DFT-r2SCAN run on Ag2Pb2BrCl5 in Cm finished: atomic volume = 33.0 Å^3/atom